First-principles data

Formula; Symmetry; Case; Functional; Remark; Result
orthorhombic Ca2Ga2O5; Ima2, No. 46; Pb_Ga center (6-fold site), 1 of 8 replaced; AK13; doubtful; computed widest gap near the Fermi level 2.347 eV
SbGaSe2Te; -; isolated sheet; TASK; doubtful; ionization energy 5.64 eV
tetragonal TaCo4Ga3 (100); I4/mmm, No. 139; 8.2 Å thick layer; PBEsol; -; "density of states within about 0.2 eV of the Fermi level 0.600 states/eV per atom; largest spin moment on one atom 0.000 μB"
paraelectric antimony sulfoiodide; -; Cu_i^× center, supercell of 24 atoms; r2SCAN+D3(BJ); -; largest shift of a host atom 0.192 Å
rhombohedral Ca2LuSbO6 (11-20); R-3, No. 148; 11.4 Å thick layer; HSE06; -; "mean distance to the nearest neighbour 2.046 Å; distance between the film's outermost nuclei 10.32 Å; shortest distance between two atoms 1.895 Å"
Ca6TiO8; Fm-3m; neutral O vacancy (5-fold site), 30-atom cell; HSE06; -; "computed widest gap near the Fermi level 3.669 eV; computed gap between filled and empty levels 1.336 eV"
tetragonal ScAlGe; P4/nmm, No. 129; Sc_i^× center, 24-atom supercell, elemental reference states; HSE06; doubtful: it includes the strain energy of another functional's geometry; defect formation energy 4.96 eV
tetragonal YIrAl4Si2; P4/mmm, No. 123; Fe_Al center, 1 of 16 replaced; PET-OMat-S (machine-learned potential); -; substitution energy 0.48 eV